First-principles data

* monoclinic hafnium(IV) oxide, Si-on-Hf substitution complexed with interstitial Cu (Si_Hf–Cuᵢ), charge state -1, C1 symmetry: r²SCAN average Si–O bond length over 3 bonds to the defect Si 1.698 angstrom, total spin moment m_spin 0 μ_B